DFT results

With scalar-relativistic Hartree-Fock, we obtain for the lithium–calcium neutral-atom pair in isolation (state: lowest found, energy reference: free atoms) (remark: not checked against measurements) a pair interaction energy at an interatomic distance of 0.7 Å of 82.65 eV, a pair interaction energy at an interatomic distance of 0.8 Å of 57.55 eV, a pair interaction energy at an interatomic distance of 0.9 Å of 40.04 eV, a pair interaction energy at an interatomic distance of 1 Å of 27.82 eV, a pair interaction energy at an interatomic distance of 1.1 Å of 19.51 eV and a pair interaction energy at an interatomic distance of 1.2 Å of 13.97 eV.

With optB88-vdW//rev-vdW-DF2, we obtain for cyclo[CCHCH(O)CHCHCH](ads) + O(ads) → cyclo[CCCH(O)CHCHCH](ads) + OH(ads) on Mo(321) (remark: the same calculation in rev-vdW-DF2 missed its lab check) an E_act vs. separately adsorbed reactants of 1.20 eV.

With ωB97M-V//ωB97X-D3(BJ), we obtain for the gas-phase dissociation Ni(CO)2(NCMe)⁻ → Ni(CO)2⁻ + MeCN (NCMe: acetonitrile) (remark: not checked against measurements; the double hybrid and the other functionals disagree) a 0 K dissociation energy of 0.50 eV.

Calculations on a surface Hf atom (bonded to 6 O and H, and to C of the adsorbate; 0.8 Å below the adsorbate-free surface's top heavy atom) beside intact adsorbed GaEt3 on clean monoclinic HfO₂(1̄11) surface (surface coverage 0.76 nm⁻²) with HSE06 ΔSCF on r2SCAN+rVV10 geometries (remark: its lab check passed, but had no case like this; less sure for a transition metal in a compound) yield an EB(Hf 4f7/2) − EB(substrate Hf 4f7/2) of 0.09 eV.

Calculations on an O atom (bonded to 1 In and 2 Ga; 3.90 Å from the defect) at an O vacancy (charge +2; the missing O was bonded to 1 In, 2 Ga and 1 Zn; nearest metals In at 2.3 Å, Zn at 2.3 Å, Ga at 2.4 Å, Ga at 2.7 Å and Ga at 2.9 Å) in a-InGaZnO₄ with DFT-r2SCAN (remark: not checked against measurements; a learned potential made the glass; includes a lasting rearrangement of the glass; without the cell's charged background, about 0.2 eV higher per unit of positive charge; with the core hole its sign may differ) yield an O 1s binding energy shift in the initial-state approximation, relative to the O mean in the pristine film of 0.21 eV and an O 1s binding energy shift without final-state effects, relative to the same atom in the absence of the defect of -0.22 eV.

With LAK on r2SCAN geometries, we obtain for β-phase Ga₂O₃ (C2/m) doped on Ga sites to Ta/(Ta + Ga) = 1.67 at.% (6.3×10²⁰ Ta atoms/cm³) (periodically repeated neutral dopants, site with 6 O neighbors, r2SCAN lattice constants of the pristine host, no SOC) (remark: not checked against measurements) a majority-spin energy shift due to doping of the lowest-lying state of the split conduction band bottom of -0.081 eV, a percentage spectral weight in the lowest-lying majority-spin level of the split conduction band bottom of 52 %, an energy shift upon doping of the second-lowest majority-spin level of the split conduction band minimum of 0.106 eV and a spectral weight of the second-lowest level into which the conduction band edge splits (majority spin) of 47 %.

With LAK on r2SCAN geometries, we obtain for an O atom (bonded to 2 In and 1 Ga at 1.90 to 2.13 Å) in non-crystalline In–Ga–Zn oxide with [In]:[Ga]:[Zn] = 4:1:1 (quenched structure 1, no defects) (remark: such values missed their lab check; a learned potential made the glass) a ¹⁷O quadrupole coupling C_Q (eQV_zz/h) of 4.41 MHz.

Calculations on the gas-phase insertion TaCl5 + SiCl2 → Ta(SiCl3)Cl4 with ωB97X-D3(BJ) yield a length of the reacting Ta–Cl bond in the first reactant of 2.27 angstrom, a Mayer bond index for the Ta-Cl bond that reacts in the first reactant of 1.22 and a q(Ta) (Hirshfeld, reactant 1) of 0.61 e.